Computed values

compound	case	theory	remark	result
gas-phase MoCl(CO)4 fragmentation yielding MoCl(CO)3 and CO	-	B2GP-PLYP-D3(BJ)//ωB97X-D3(BJ)	not checked against measurements	bond dissociation energy at 0 K 1.09 eV
(0001) face of β-Si3N4 with 6.0 × 10¹⁴ OH/cm² and 6.0 × 10¹⁴ NH/cm²	recoil ejection of Si(OH) from the surface, kick along the outward normal to the group Si(OH) as a whole, which has 3 Si-N bonds to the surface and whose Si lies 1.31 Å below the highest atom, 1.50 nm² cell at 0 K, one trajectory after a recoil of 22.09 eV	r2SCAN molecular dynamics	-	rise of the Si(OH) (at 5.58 fs) 0.530 Å; rise of the Si(OH) (at 11.2 fs) 1.02 Å; rise of the Si(OH) (at 17.85 fs) 1.52 Å; rise of the Si(OH) (at 26.11 fs) 2.04 Å; rise of the Si(OH) (at 35.83 fs) 2.54 Å; rise of the Si(OH) (at 47.36 fs) 3.05 Å